Calculated properties

With HSE06, we obtain for NaTl₃Th₂Te₆ [#12] a theoretical direct band gap of 1.98 eV and a theoretical Eg^SOC of 1.46 eV.

Calculations on Nb₃As₂Se₅ [#136] with r2SCAN yield a theoretical direct band gap of 1.23 eV.

With HSE06, we obtain for LuYTe₃ [#148] a theoretical direct band gap of 1.99 eV.

Calculations on K2LiBP2 [P21/c] with HSE06 yield a theoretical direct band gap of 2.37 eV.

With r2SCAN, we obtain for NaLiPb₂Te₃ [#160] a theoretical direct band gap of 1.74 eV.

Calculations on KGeF₃ [#62] with r2SCAN yield a theoretical direct band gap of 5.27 eV.

Calculations on KInI2 [R-3m] with HSE06 yield a theoretical direct band gap of 3.20 eV.

Calculations on Zn2PoO3Cl2 [Pnma] with HSE06 yield a theoretical direct band gap of 4.32 eV and a theoretical Eg^SOC of 3.89 eV.

With HSE06, we obtain for Cs₃NaSe₂ [#63] a theoretical direct band gap of 2.54 eV.

With HSE06, we obtain for Bi₂UO₆ [#164] a theoretical direct band gap of 3.11 eV.

Calculations on LiHgCO3 [P-1] with HSE06 yield a theoretical direct band gap of 3.99 eV, a mass per unit volume of 5.43 g/cm³ and a formation energy ΔEcp relative to the most competing phases of 3 meV/atom.

Calculations on Li₂ZnUO₄ [#8] with r2SCAN+U yield a theoretical direct band gap of 1.18 eV.